According to rev-vdW-DF2, Ir(CH3CH(CH2)CH3)(CO)3 adsorbed on Al/Ir-terminated IrAl(110) has a nearest surface Al distance from adsorbate Ir of 2.42 Å, a shortest bond between an Ir atom of the adsorbate and an Ir atom of the surface of 2.85 Å, a nearest surface Ir distance from adsorbate C of 1.89 Å, a d_max(Ir-C) within the adsorbate of 2.44 Å, a max. C-C bond length (adsorbate) of 1.53 Å and a carbon–hydrogen bond length in the adsorbate of 1.15 Å.